Relaxed structures from a DFT study of N on O's site near the interface of amorphous HfO2 on amorphous InGa3Zn2O8

They can include metastable forms and reference structures, such as a clean host or a free molecule. Learned potentials proposed many of the starting structures, and made any amorphous part.

A periodic cell (Ga30Hf40In10NO159Zn20, charge +5), relaxed in r2SCAN:
260
Lattice="11 0 0 0 11 0 0 0 25.96" pbc="T T T"
Ga 0.884 4.712 0.319
O 0.64 1.232 0.403
Ga 1.863 9.241 0.592
O 4.572 5.627 0.692
O 0.705 7.83 0.715
O 4.333 10.936 0.664
O 3.545 8.388 0.908
Zn 4.793 1.833 1.042
O 10.282 5.715 0.969
In 9.703 2.398 1.113
O 7.683 9.882 1.32
Zn 7.281 0.787 1.73
O 1.878 5.457 1.746
O 7.246 5.841 1.669
Zn 7.143 7.917 1.81
In 9.792 9.82 1.848
O 1.024 10.269 1.926
Ga 1.416 1.273 2.129
O 6.243 2.603 2.147
Zn 5.773 4.559 2.115
Ga 4.546 9.746 2.118
O 3.176 1.993 2.194
O 0.609 3.044 2.33
Ga 0.524 6.745 2.292
O 9.169 7.773 2.294
O 9.309 0.832 2.479
In 3.477 6.768 2.491
O 8.887 3.67 2.588
Ga 8.925 5.542 2.553
Zn 2.735 3.808 2.753
O 5.277 8.059 2.856
O 5.788 0.048 3.007
O 1.706 7.857 3.158
O 4.299 4.95 3.403
O 3.355 10.139 3.473
O 10.603 5.769 3.579
Zn 4.058 0.976 3.734
Zn 7.537 2.827 3.666
Ga 1.502 9.664 3.732
Ga 0.241 4.061 3.864
O 1.173 0.771 4.023
O 10.3 9.679 4.026
O 8.149 6.109 4.242
In 10.084 0.837 4.501
In 9.081 7.976 4.468
Ga 6.77 10.69 4.507
O 1.962 4.258 4.587
Ga 5.464 7.942 4.713
O 7.124 8.925 4.707
O 8.018 1.059 4.93
O 3.466 6.962 4.895
O 10.319 2.989 5.035
O 6.614 3.611 5.126
Ga 3.494 5.12 5.187
O 3.703 1.99 5.268
Ga 7.191 5.268 5.516
O 1.621 9.407 5.601
O 5.87 6.502 5.738
O 5.899 0.313 6.008
In 1.88 1.341 5.977
Ga 2.771 8.124 6.117
Zn 5.055 2.959 6.162
O 4.579 8.79 6.356
O 9.717 7.996 6.455
O 10.814 0.43 6.552
Zn 10.976 9.437 6.629
Ga 7.461 1.235 6.76
Ga 10.477 3.494 6.786
O 4.083 4.595 6.883
Ga 4.718 10.492 7.117
O 1.071 2.737 7.328
O 10.508 5.237 7.329
O 7.885 5.359 7.257
O 3.017 0.151 7.406
Zn 5.676 7.355 7.41
O 9.098 2.424 7.542
O 6.303 2.433 7.597
Ga 9.114 6.72 7.609
O 2.031 7.576 7.722
O 8.308 10.905 7.817
Ga 9.944 0.755 8.226
Zn 0.933 6.032 8.194
O 7.356 7.799 8.333
In 7.716 3.735 8.575
O 0.33 10.022 8.691
O 5.716 10.553 8.666
Ga 4.239 4.816 8.781
O 4.569 6.776 8.92
Ga 7.401 9.61 8.867
Ga 2.158 10.495 8.89
Zn 1.892 2.761 8.969
Zn 5.462 1.635 9.208
O 10.162 7.092 9.2
O 3.833 3.045 9.256
Ga 2.838 7.554 9.438
O 2.381 5.646 9.581
O 3.411 9.331 9.61
O 6.075 4.766 9.732
O 1.937 0.92 10.004
Ga 10.668 8.833 9.986
O 9.946 1.299 10.088
O 7.182 2.191 10.081
O 8.902 9.55 10.141
O 8.908 4.395 10.235
In 6.338 6.853 10.205
O 1.288 7.975 10.626
O 6.367 9.037 10.582
O 1.274 3.354 10.735
Ga 9.516 6.078 10.65
Ga 4.787 10.077 10.704
O 4.832 0.895 10.883
Ga 8.363 1.282 11.106
Zn 0.51 0.483 11.184
In 3.273 2.164 11.272
Zn 6.972 3.762 11.274
Ga 1.874 5.082 11.318
O 8.155 7.076 11.311
In 10.369 3.256 11.573
O 10.93 5.455 11.666
Ga 7.934 9.023 11.66
O 3.453 4.175 11.89
O 10.964 9.699 11.888
O 5.177 6.743 11.968
O 7.812 0.013 12.284
O 8.425 2.801 12.424
O 4.368 9.57 12.437
Ga 1.01 8.185 12.506
Ga 4.744 5.166 12.663
O 10.729 1.347 12.75
O 1.967 6.413 12.831
O 2.519 1.103 12.913
O 6.148 4.008 13.1
Zn 5.548 8.259 13.166
O 7.443 8.691 13.402
O 0.499 3.705 13.484
O 10.5 7.576 13.527
Zn 10.195 10.503 13.479
Zn 3.182 10.401 13.605
O 8.979 5.397 13.75
Hf 0.089 5.647 13.822
O 1.962 8.736 14.087
Hf 7.287 0.442 14.217
Hf 1.212 1.954 14.152
Hf 7.882 3.857 14.23
Zn 8.603 7.369 14.16
O 4.092 5.287 14.405
Hf 3.04 7.03 14.671
O 5.588 1.73 14.889
O 0.466 0.114 15.015
O 4.87 7.861 14.966
O 8.893 10.567 14.953
O 8.373 2.041 15.078
O 2.877 2.697 15.211
Hf 4.779 3.584 15.253
O 1.498 5.83 15.329
O 6.088 10.28 15.291
O 3.028 10.641 15.551
O 6.63 4.542 15.752
O 10.335 5.134 15.994
O 0.386 2.439 16.095
N 9.278 4.471 16.132
O 7.876 7.429 16.111
Hf 9.87 1.024 16.168
Hf 1.316 9.602 16.224
Hf 4.707 0.395 16.353
Hf 6.169 8.576 16.397
O 2.603 7.672 16.631
O 10.861 7.926 16.56
O 4.351 3.582 17.146
Hf 2.204 2.807 17.173
Hf 0.936 6.363 17.211
O 8.997 4.09 17.271
O 10.381 10.347 17.294
Hf 6.9 5.681 17.528
O 5.446 7.06 17.635
O 4.818 9.624 17.594
O 6.108 1.074 17.678
Hf 9.142 8.387 17.662
O 3.508 1.363 17.822
O 7.509 9.544 17.841
O 9.466 1.639 18.023
O 1.897 4.602 17.972
O 2.086 9.903 17.989
Hf 3.623 8.021 18.471
O 1.106 1.779 18.611
O 8.386 6.666 18.569
Hf 5.336 2.663 18.815
O 6.355 4.403 18.803
O 10.805 5.552 18.821
Hf 10.417 3.288 18.983
O 1.635 7.386 18.978
Hf 10.197 0.089 19.259
Hf 2.752 0.316 19.435
O 10.191 8.722 19.354
Hf 6.591 10.924 19.367
O 3.749 6.241 19.673
O 7.006 1.935 19.909
O 8.909 4.161 19.947
O 4.726 0.812 20.003
Hf 1.733 5.495 20.005
O 3.427 9.309 20.068
O 8.463 10.674 20.171
O 0.898 10.7 20.313
O 4.361 3.388 20.431
O 0.767 3.759 20.447
Hf 9.435 6.109 20.377
O 10.046 1.815 20.473
Hf 0.892 8.661 20.631
O 6.24 9.626 20.965
O 2.485 1.561 21.117
O 0.317 6.659 21.189
Hf 4.595 5.239 21.347
O 8.225 7.476 21.269
Hf 7.711 3.155 21.359
Hf 0.645 2.042 21.647
O 6.59 4.812 21.715
O 2.551 5.432 21.828
Hf 8.204 9.425 21.841
Hf 4.445 8.957 21.918
O 10.372 9.32 21.938
O 5.315 7.075 21.998
Hf 4.28 1.932 22.085
O 2.316 8.278 22.099
O 9.034 5.236 22.244
O 6.27 2.094 22.532
O 4.261 10.876 22.527
Hf 7.264 6.492 22.875
O 8.733 2.633 23.017
O 4.236 3.9 22.95
O 0.498 3.31 23.17
Hf 1.658 6.643 23.198
O 0.528 0.765 23.282
O 7.293 8.498 23.456
O 8.761 10.563 23.493
Hf 10.739 10.007 23.823
Hf 9.675 4.256 23.939
O 3.211 1.62 24.032
O 0.326 8.057 23.964
O 4.338 8.821 24.021
O 5.876 5.835 24.409
O 3.172 6.28 24.405
Hf 7.135 2.065 24.453
O 0.346 5.649 24.536
O 8.636 6.27 24.532
O 6.114 0.16 24.646
Hf 3.949 10.76 24.592
Hf 1.308 2.098 24.726
Hf 4.177 4.37 24.894
O 1.951 10.154 24.965
O 8.077 3.767 25.153
Hf 7.546 9.843 25.161
O 5.444 2.875 25.403
Hf 10.213 7.222 25.446
Hf 4.725 7.356 25.378
O 2.362 3.726 25.544
O 10.706 3.385 25.555
O 9.659 9.276 25.556
Zn 7.271 5.391 25.788
O 8.238 1.11 25.884
O 6.421 8.222 25.915

A periodic cell (Ga30Hf40In10NO159Zn20, charge +5), relaxed in r2SCAN:
260
Lattice="11 0 0 0 11 0 0 0 25.96" pbc="T T T"
Ga 0.891 4.736 0.298
O 0.634 1.246 0.409
Ga 1.866 9.258 0.59
O 4.582 5.634 0.688
O 0.702 7.852 0.722
O 4.341 10.943 0.66
O 3.544 8.398 0.906
Zn 4.798 1.844 1.031
O 10.284 5.734 0.963
In 9.714 2.408 1.105
O 7.685 9.901 1.319
Zn 7.284 0.806 1.725
O 1.878 5.467 1.736
O 7.249 5.849 1.66
Zn 7.142 7.927 1.807
In 9.792 9.831 1.852
O 1.026 10.28 1.929
Ga 1.415 1.278 2.136
O 6.243 2.61 2.144
Zn 5.774 4.566 2.106
Ga 4.548 9.753 2.115
O 3.178 1.997 2.188
O 0.612 3.046 2.338
Ga 0.527 6.751 2.29
O 9.161 7.785 2.292
O 9.313 0.844 2.478
Ga 8.926 5.548 2.544
In 3.479 6.773 2.486
O 8.889 3.678 2.578
Zn 2.727 3.814 2.742
O 5.276 8.063 2.853
O 5.788 0.054 3.005
O 1.708 7.861 3.161
O 4.297 4.951 3.396
O 3.356 10.144 3.471
O 10.602 5.774 3.575
Zn 4.059 0.983 3.727
Zn 7.543 2.832 3.66
Ga 1.506 9.667 3.733
Ga 0.237 4.066 3.866
O 1.173 0.771 4.029
O 10.298 9.681 4.03
O 8.148 6.108 4.236
In 10.082 0.839 4.502
In 9.076 7.977 4.466
Ga 6.766 10.688 4.503
O 1.96 4.26 4.582
Ga 5.46 7.941 4.712
O 7.12 8.923 4.705
O 8.015 1.053 4.932
O 3.465 6.96 4.892
O 10.308 2.99 5.03
O 6.612 3.606 5.12
Ga 3.493 5.118 5.179
O 3.702 1.98 5.271
Ga 7.188 5.264 5.506
O 1.621 9.407 5.603
O 5.867 6.496 5.73
O 5.897 0.298 6.012
In 1.881 1.332 5.982
Ga 2.764 8.117 6.116
Zn 5.054 2.955 6.155
O 4.572 8.781 6.359
O 9.711 7.99 6.454
O 10.809 0.424 6.556
Zn 10.97 9.431 6.622
Ga 7.456 1.221 6.76
Ga 10.467 3.482 6.783
O 4.081 4.591 6.877
Ga 4.713 10.482 7.119
O 7.881 5.345 7.247
O 1.067 2.736 7.323
O 10.502 5.229 7.313
O 3.014 0.145 7.417
Zn 5.662 7.336 7.407
O 9.091 2.41 7.541
O 6.294 2.42 7.593
Ga 9.111 6.703 7.598
O 2.022 7.563 7.718
O 8.3 10.891 7.821
Ga 9.935 0.741 8.229
Zn 0.93 6.013 8.183
O 7.344 7.778 8.329
In 7.705 3.723 8.565
O 0.323 10.005 8.69
O 5.705 10.534 8.673
Ga 4.226 4.8 8.775
O 4.552 6.759 8.918
Ga 7.395 9.588 8.863
Ga 2.149 10.485 8.895
Zn 1.867 2.75 8.974
Zn 5.446 1.629 9.204
O 3.812 3.03 9.249
O 10.153 7.069 9.195
Ga 2.823 7.539 9.438
O 2.358 5.634 9.584
O 3.395 9.316 9.621
O 6.063 4.75 9.719
O 1.91 0.907 10.009
Ga 10.661 8.81 9.976
O 9.935 1.278 10.091
O 7.171 2.175 10.074
O 8.898 9.511 10.132
O 8.904 4.376 10.214
In 6.325 6.834 10.198
Ga 9.504 6.057 10.64
O 1.27 7.957 10.628
O 6.366 9.013 10.577
O 1.245 3.345 10.739
Ga 4.79 10.064 10.691
O 4.814 0.884 10.876
Ga 8.35 1.277 11.107
Zn 0.487 0.453 11.196
In 3.251 2.145 11.269
Zn 6.958 3.748 11.262
Ga 1.851 5.069 11.322
O 8.139 7.036 11.326
In 10.349 3.238 11.584
O 10.889 5.432 11.698
Ga 7.934 8.988 11.653
O 3.435 4.157 11.871
O 10.937 9.671 11.903
O 5.156 6.726 11.958
O 7.815 10.985 12.265
O 8.409 2.81 12.418
O 4.396 9.573 12.436
Ga 0.979 8.156 12.509
Ga 4.727 5.145 12.647
O 10.69 1.311 12.762
O 1.935 6.392 12.826
O 2.481 1.076 12.901
O 6.128 3.984 13.07
Zn 5.543 8.232 13.162
O 7.438 8.681 13.401
O 0.483 3.678 13.505
O 10.47 7.54 13.538
Zn 10.157 10.46 13.498
Zn 3.177 10.384 13.578
Hf 0.061 5.615 13.848
O 8.98 5.329 13.931
O 1.955 8.72 14.072
Hf 7.262 0.37 14.193
Hf 1.167 1.908 14.153
Zn 8.595 7.363 14.207
Hf 7.817 3.808 14.266
O 4.021 5.25 14.368
Hf 3.028 7.012 14.656
O 5.566 1.718 14.876
O 8.338 1.958 15.017
O 4.867 7.814 14.954
O 8.853 10.507 14.98
O 0.407 0.067 15.052
O 2.826 2.656 15.211
Hf 4.707 3.554 15.229
O 1.461 5.846 15.332
O 6.033 10.255 15.272
O 3.012 10.643 15.52
O 6.485 4.584 15.674
O 0.364 2.382 16.083
O 7.871 7.446 16.112
Hf 9.814 1 16.188
Hf 1.34 9.588 16.214
Hf 4.685 0.389 16.349
O 10.336 5.259 16.289
Hf 6.154 8.574 16.393
O 8.686 3.958 16.477
O 2.619 7.677 16.623
O 10.878 7.976 16.598
N 9.745 4.368 16.947
O 4.301 3.541 17.134
Hf 2.17 2.764 17.175
Hf 0.965 6.407 17.237
O 10.261 10.358 17.414
Hf 6.861 5.669 17.459
O 5.427 7.056 17.62
O 4.788 9.618 17.56
O 6.098 1.057 17.668
Hf 9.124 8.372 17.698
O 3.478 1.33 17.835
O 7.457 9.503 17.87
O 9.479 1.785 18.005
O 1.821 4.552 17.968
O 2.076 9.912 17.978
O 8.353 6.593 18.502
Hf 3.645 8.023 18.474
O 1.054 1.76 18.642
O 6.365 4.366 18.731
Hf 5.332 2.653 18.802
O 10.867 5.611 18.892
Hf 10.497 3.42 18.992
O 1.683 7.411 19.006
Hf 10.208 0.305 19.262
O 10.127 8.304 19.446
Hf 6.612 10.93 19.367
Hf 2.761 0.282 19.456
O 3.78 6.22 19.659
O 7.037 1.934 19.888
O 8.922 4.239 19.87
O 4.743 0.826 20.005
Hf 1.778 5.525 20.04
O 3.506 9.329 20.049
O 8.526 10.65 20.12
Hf 9.445 6.226 20.338
O 0.859 10.654 20.261
O 4.367 3.39 20.419
O 10.019 1.938 20.529
O 0.85 3.779 20.471
Hf 0.826 8.635 20.65
O 6.265 9.67 20.981
O 2.482 1.525 21.126
Hf 7.779 3.175 21.312
Hf 4.632 5.239 21.345
O 0.367 6.636 21.27
O 8.173 7.509 21.267
Hf 0.664 2.091 21.672
O 6.624 4.816 21.691
O 2.61 5.463 21.85
Hf 4.455 8.965 21.921
Hf 8.199 9.454 21.851
O 5.33 7.088 21.989
O 10.353 9.319 21.955
Hf 4.311 1.935 22.066
O 2.323 8.309 22.071
O 9.06 5.268 22.212
O 6.305 2.107 22.497
O 4.28 10.885 22.525
O 4.268 3.896 22.941
Hf 7.282 6.5 22.864
O 8.761 2.665 23
O 0.541 3.348 23.184
Hf 1.67 6.673 23.194
O 0.52 0.793 23.287
O 7.312 8.514 23.468
O 8.759 10.601 23.495
Hf 10.736 10.033 23.833
Hf 9.684 4.29 23.921
O 3.22 1.631 24.026
O 0.35 8.092 23.977
O 4.332 8.83 24.02
Hf 7.151 2.084 24.428
O 5.883 5.85 24.399
O 3.181 6.286 24.412
O 0.359 5.679 24.535
O 8.653 6.284 24.52
O 6.118 0.18 24.637
Hf 3.958 10.776 24.588
Hf 1.322 2.108 24.738
Hf 4.188 4.379 24.883
O 1.953 10.185 24.97
O 8.081 3.792 25.122
Hf 7.545 9.863 25.163
O 5.459 2.886 25.393
Hf 10.221 7.244 25.443
Hf 4.728 7.364 25.376
O 10.711 3.406 25.546
O 2.375 3.736 25.547
O 9.66 9.297 25.553
Zn 7.277 5.405 25.778
O 8.241 1.136 25.878
O 6.42 8.24 25.917

A periodic cell (Ga30Hf40In10NO159Zn20, charge +5), relaxed in HSE06:
260
Lattice="11 0 0 0 11 0 0 0 25.96" pbc="T T T"
Ga 0.882 4.742 0.281
O 0.649 1.248 0.42
Ga 1.856 9.246 0.599
O 4.566 5.644 0.682
O 0.701 7.836 0.712
O 4.341 10.939 0.663
O 3.54 8.397 0.902
Zn 4.785 1.842 1.048
O 10.276 5.736 0.956
In 9.727 2.399 1.132
O 7.694 9.892 1.305
Zn 7.287 0.793 1.721
O 1.869 5.456 1.722
O 7.248 5.841 1.671
Zn 7.14 7.921 1.808
In 9.781 9.822 1.865
O 1.006 10.266 1.933
Ga 1.413 1.267 2.149
Zn 5.769 4.565 2.121
Ga 4.541 9.754 2.118
O 3.167 1.996 2.203
O 6.239 2.605 2.152
Ga 0.526 6.739 2.281
O 9.155 7.787 2.311
O 0.605 3.023 2.363
O 9.314 0.834 2.489
In 3.474 6.77 2.469
O 8.889 3.675 2.58
Ga 8.926 5.545 2.555
Zn 2.709 3.817 2.744
O 5.259 8.065 2.855
O 5.786 0.047 3.01
O 1.716 7.849 3.139
O 4.278 4.966 3.389
O 3.342 10.149 3.458
O 10.608 5.759 3.559
Zn 4.048 0.981 3.736
Zn 7.541 2.831 3.666
Ga 1.504 9.652 3.727
Ga 0.234 4.058 3.874
O 1.167 0.757 4.042
O 10.277 9.68 4.034
O 8.17 6.107 4.253
In 10.082 0.83 4.509
In 9.054 7.988 4.473
Ga 6.763 10.69 4.508
O 1.957 4.27 4.583
Ga 5.447 7.938 4.71
O 7.105 8.925 4.692
O 8.018 1.045 4.942
O 3.47 6.967 4.902
O 10.319 2.982 5.043
O 6.605 3.629 5.111
Ga 3.484 5.13 5.176
O 3.702 1.962 5.294
Ga 7.194 5.274 5.517
O 1.605 9.377 5.588
O 5.882 6.512 5.735
O 5.901 0.299 6.015
In 1.879 1.323 5.985
Ga 2.77 8.122 6.123
Zn 5.059 2.963 6.158
O 9.704 7.986 6.45
O 4.572 8.79 6.352
O 10.801 0.421 6.562
Zn 10.967 9.431 6.623
Ga 7.455 1.215 6.766
Ga 10.485 3.476 6.793
O 4.085 4.602 6.869
Ga 4.714 10.486 7.119
O 1.075 2.715 7.327
O 10.527 5.222 7.326
O 7.903 5.347 7.252
O 3.004 0.117 7.402
Zn 5.671 7.357 7.408
O 6.317 2.429 7.593
O 9.104 2.422 7.555
Ga 9.144 6.689 7.594
O 2.039 7.569 7.724
O 8.299 10.902 7.833
Ga 9.929 0.752 8.23
Zn 0.941 6.029 8.204
O 7.336 7.795 8.344
In 7.719 3.729 8.571
O 0.335 10.009 8.701
O 5.711 10.546 8.664
Ga 4.252 4.814 8.77
O 4.564 6.766 8.922
Ga 7.394 9.597 8.872
Ga 2.157 10.485 8.899
Zn 1.902 2.749 8.969
Zn 5.471 1.635 9.214
O 10.158 7.078 9.197
O 3.837 3.053 9.256
Ga 2.836 7.548 9.441
O 2.379 5.646 9.59
O 3.403 9.322 9.629
O 6.087 4.773 9.712
O 1.94 0.915 10.004
Ga 10.667 8.822 9.984
O 9.933 1.286 10.089
O 7.181 2.2 10.09
O 8.902 9.527 10.143
O 8.911 4.385 10.229
In 6.332 6.853 10.197
Ga 9.512 6.067 10.646
O 1.28 7.965 10.629
O 6.365 9.038 10.584
O 1.269 3.351 10.732
Ga 4.783 10.074 10.711
O 4.816 0.89 10.875
Ga 8.359 1.294 11.116
Zn 0.496 0.479 11.171
In 3.271 2.159 11.269
Zn 6.997 3.783 11.266
Ga 1.876 5.071 11.318
O 8.148 7.062 11.293
In 10.38 3.257 11.582
O 10.925 5.446 11.665
Ga 7.931 9.008 11.653
O 3.454 4.162 11.89
O 10.967 9.693 11.887
O 5.188 6.723 11.964
O 7.819 0.022 12.293
O 8.444 2.811 12.422
O 4.38 9.571 12.442
Ga 1.003 8.178 12.506
O 10.745 1.354 12.747
Ga 4.743 5.153 12.663
O 1.965 6.402 12.832
O 2.532 1.111 12.913
O 6.161 4.011 13.094
Zn 5.551 8.247 13.159
O 7.451 8.678 13.391
O 0.512 3.703 13.481
O 10.505 7.564 13.523
Zn 10.202 10.519 13.472
Zn 3.182 10.399 13.6
O 8.986 5.391 13.765
Hf 0.094 5.64 13.817
O 1.964 8.726 14.082
Hf 7.289 0.445 14.224
Hf 1.224 1.953 14.151
Hf 7.883 3.855 14.232
Zn 8.608 7.366 14.164
O 4.094 5.278 14.404
Hf 3.036 7.022 14.67
O 5.593 1.731 14.9
O 0.47 0.111 15.014
O 4.868 7.851 14.962
O 8.896 10.576 14.952
O 8.379 2.041 15.071
O 2.885 2.693 15.218
Hf 4.783 3.582 15.263
O 1.492 5.836 15.33
O 6.088 10.281 15.293
O 3.028 10.642 15.548
O 6.633 4.541 15.755
O 10.338 5.117 15.998
O 0.4 2.429 16.088
N 9.295 4.463 16.14
O 7.87 7.429 16.121
Hf 9.88 1.019 16.165
Hf 1.325 9.599 16.225
Hf 4.705 0.387 16.363
Hf 6.162 8.575 16.394
O 2.595 7.669 16.629
O 10.857 7.924 16.571
Hf 2.21 2.807 17.173
O 4.346 3.578 17.151
Hf 0.935 6.363 17.212
O 9.013 4.086 17.266
O 10.388 10.345 17.289
Hf 6.896 5.686 17.531
O 5.444 7.064 17.635
O 4.812 9.617 17.578
O 6.103 1.071 17.689
Hf 9.136 8.387 17.665
O 3.51 1.361 17.823
O 7.503 9.539 17.843
O 9.484 1.632 18.022
O 1.885 4.601 17.972
O 2.1 9.895 17.988
Hf 3.617 8.024 18.469
O 1.116 1.783 18.608
O 8.386 6.665 18.573
Hf 5.336 2.663 18.821
O 6.357 4.399 18.794
O 10.806 5.549 18.829
Hf 10.428 3.276 18.991
O 1.632 7.385 18.979
Hf 10.204 0.085 19.256
Hf 2.756 0.313 19.436
O 10.187 8.737 19.352
Hf 6.596 10.934 19.376
O 3.738 6.24 19.672
O 7.001 1.94 19.919
O 4.727 0.82 20.005
O 8.918 4.149 19.954
Hf 1.727 5.496 20.003
O 3.456 9.313 20.061
O 8.467 10.677 20.17
O 0.909 10.688 20.301
O 4.367 3.393 20.436
Hf 9.429 6.097 20.378
O 10.074 1.802 20.468
O 0.77 3.756 20.453
Hf 0.874 8.657 20.633
O 6.251 9.637 20.971
O 2.486 1.557 21.119
O 0.31 6.659 21.187
Hf 4.585 5.249 21.348
O 8.234 7.476 21.276
Hf 7.695 3.174 21.367
Hf 0.652 2.044 21.656
O 6.58 4.832 21.708
O 2.545 5.442 21.826
Hf 8.21 9.427 21.839
Hf 4.454 8.97 21.916
O 10.375 9.33 21.94
O 5.31 7.085 21.993
Hf 4.28 1.939 22.085
O 2.317 8.284 22.081
O 9.013 5.228 22.242
O 6.266 2.117 22.542
O 4.269 10.886 22.533
O 4.229 3.908 22.947
Hf 7.258 6.501 22.872
O 8.726 2.639 23.012
O 0.489 3.306 23.18
Hf 1.665 6.661 23.191
O 0.528 0.772 23.294
O 7.29 8.507 23.449
O 8.765 10.557 23.495
Hf 10.74 10.014 23.826
Hf 9.671 4.256 23.934
O 3.204 1.623 24.032
O 0.335 8.07 23.962
O 4.333 8.834 24.017
O 5.871 5.851 24.407
O 3.174 6.292 24.4
Hf 7.131 2.082 24.461
O 0.345 5.661 24.523
O 8.641 6.287 24.521
Hf 3.951 10.769 24.594
O 6.124 0.172 24.653
Hf 1.307 2.107 24.737
Hf 4.177 4.386 24.886
O 1.957 10.165 24.98
O 8.062 3.793 25.122
Hf 7.548 9.844 25.155
O 5.434 2.889 25.407
Hf 10.216 7.233 25.436
Hf 4.722 7.369 25.373
O 2.359 3.741 25.529
O 10.701 3.399 25.566
O 9.661 9.278 25.552
Zn 7.28 5.416 25.782
O 8.246 1.151 25.892
O 6.42 8.229 25.914
